Crystal, Space group, Case, Functional, Result
wurtzite magnesium telluride(101̄0) surface, -, 4.0 Å slab, HSE06@PBE, EA 2.72 eV
γ-yttrium disilicate(010) surface, -, 16.2 Å slab, MACE-MPA-0+D3(BJ) (machine-learned potential), surface energy γ 1.29 J/m²
Ge2N2O, Cmc21, "(010) surface, 11.7 Å film", PBEsol, ionization potential 6.55 eV
Hg₂SiO₄, "Fddd, no. 70", "2D form, thickness of 2 layers", LDA, theoretical E_g^dir 2.895 eV